Computed values

According to PBEsol on r2SCAN geometries, the recoil ejection of F from the surface of reconstructed clean m-HfO2(001) surface, subsequently with O exchanged for 2 F (8.5 per nm²) (kick along the outward normal to the F atom, which has 3 F-Hf bonds to the surface and lies 2.54 Å below the highest atom, 1.06 nm² cell at 0 K) (remark: not checked against measurements) has a frozen-geometry removal energy E_rem of neutral F of 7.59 eV.